Simulation summary

* O<sub>2</sub>V [P4<sub>2</sub>/mnm], keeping the NbO<sub>2</sub> lattice: r2SCAN near-Fermi-level density of states (DOS, window half-width ≈ 0.2 eV) 0.388 states/eV per atom, spin polarization near the Fermi level 100 %, maximum atom-resolved spin moment 1.180 μ_B
* CoNiPt<sub>2</sub>Si<sub>2</sub> [R3m]: rev-vdW-DF2 near-Fermi-level density of states (DOS, window half-width ≈ 0.2 eV) 0.318 states/eV per atom
* AsMnPt [P4<sub>2</sub>/mmc]: r2SCAN near-Fermi-level density of states (DOS, window half-width ≈ 0.2 eV) 0.353 states/eV per atom, spin polarization near the Fermi level -4.80 %, maximum atom-resolved spin moment 4.226 μ_B
* PtSe<sub>4</sub>W [P2/m], keeping the PtWS<sub>4</sub> lattice: PBE near-Fermi-level density of states (DOS, window half-width ≈ 0.2 eV) 0.608 states/eV per atom
* Ga<sub>2</sub>LiNi [Fm-3m]: r2SCAN near-Fermi-level density of states (DOS, window half-width ≈ 0.2 eV) 0.228 states/eV per atom, average v<sub>F</sub> 10.39 10⁵ m/s
* PtIn2 [Fm-3m]: r2SCAN near-Fermi-level density of states (DOS, window half-width ≈ 0.2 eV) 0.366 states/eV per atom, average v<sub>F</sub> 11.84 10⁵ m/s, arithmetic mean of the Voigt and Reuss shear moduli 31.09 GPa, Hill Young's modulus E<sub>H</sub> 85.07 GPa, elastic constant C<sub>11</sub> 145.5 GPa, elastic constant C<sub>12</sub> 88.43 GPa
* SrBaRu2O6 [P4/mmm], -1% biaxial strain in the (001) plane: PBEsol near-Fermi-level density of states (DOS, window half-width ≈ 0.2 eV) 0.541 states/eV per atom, spin polarization near the Fermi level 6.53 %, maximum atom-resolved spin moment 1.086 μ_B, ⟨σ<sub>∥</sub>⟩ (tension positive) -3.756 GPa
* Ag<sub>3</sub>Cu<sub>3</sub>Sn<sub>2</sub> [Pmm2], under biaxial strain of -0.75% in the (100) plane: r2SCAN near-Fermi-level density of states (DOS, window half-width ≈ 0.2 eV) 0.243 states/eV per atom, ⟨σ<sub>∥</sub>⟩ (tension positive) -0.842 GPa
* Au<sub>3</sub>Ni<sub>3</sub>Sn<sub>2</sub> [R-3m]: PBEsol near-Fermi-level density of states (DOS, window half-width ≈ 0.2 eV) 0.463 states/eV per atom
* purple gold (Al<sub>2</sub>Au): WC near-Fermi-level density of states (DOS, window half-width ≈ 0.2 eV) 0.307 states/eV per atom, average v<sub>F</sub> 10.94 10⁵ m/s
* full-Heusler MnNi<sub>2</sub>Sn: r2SCAN near-Fermi-level density of states (DOS, window half-width ≈ 0.2 eV) 0.524 states/eV per atom, average v<sub>F</sub> 5.653 10⁵ m/s, spin polarization near the Fermi level -25.59 %, arithmetic mean of the Voigt and Reuss shear moduli 46.85 GPa, Hill Young's modulus E<sub>H</sub> 127.5 GPa, elastic constant C<sub>11</sub> 173.1 GPa
* MoN<sub>2</sub>Nb [P6<sub>3</sub>/mmc], +2.4% [0001] uniaxial strain: PBE near-Fermi-level density of states (DOS, window half-width ≈ 0.2 eV) 0.345 states/eV per atom, elastic strain energy 11.07 meV/atom, axial stress under uniaxial loading (tensile positive) 14.28 GPa
* β-brass (CuZn) [Pm-3m], -1.2% biaxial strain in the (110) plane: WC near-Fermi-level density of states (DOS, window half-width ≈ 0.2 eV) 0.244 states/eV per atom, average v<sub>F</sub> 12.94 10⁵ m/s
* GaP<sub>2</sub>Sb [P3m1]: r2SCAN+D3(BJ) near-Fermi-level density of states (DOS, window half-width ≈ 0.2 eV) 0.354 states/eV per atom
* PtRu<sub>3</sub> [Pmm2]: PBEsol near-Fermi-level density of states (DOS, window half-width ≈ 0.2 eV) 1.069 states/eV per atom, average v<sub>F</sub> 3.873 10⁵ m/s
* Al<sub>4</sub>CoNiPt<sub>2</sub> [Pm]: PBE near-Fermi-level density of states (DOS, window half-width ≈ 0.2 eV) 0.423 states/eV per atom